Computed values

* Au5YS4 [P-1, triclinic]: HSE06 hybrid DFT calculated band gap 1.20 eV